Computed values

Crystal; Case; Method; Remark; Adsorbate-induced vacuum level shift relative to the adsorbate-free surface [eV]
clean m-HfO2(001); intact adsorbed SiH4, adsorbed at an areal density of 0.95/nm²; r2SCAN on r2SCAN+rVV10 geometries; "the surface is metastable, as it has a lower form; at best metastable, as a reacted form is lower; a bond of the surface opens"; -0.07
hydroxyl-covered anatase TiO2(001) with a terminal OH density of 4.7 × 10¹⁴ cm⁻²; adsorbed product of the step O-H* + SiH2(NEt2)2 → O-SiH2(NEt2)* + HNEt2, adsorbed at an areal density of 0.78/nm²; r2SCAN on r2SCAN+rVV10 geometries; "the real surface's full reconstruction is left out; the product may have lower forms"; -0.16